Simulation summary

a parallel bilayer of MgBr2 midway between AbC AbC and AbC BcA stacking (sites lettered from the bottom, anions in capitals) was studied in HSE06-D3(BJ) on r2SCAN+rVV10 geometries (remark: not checked against measurements; sensitive to the layer spacing, which this method didn't relax), where its energy relative to AbC AbC stacking equals 14.82 meV per unit cell.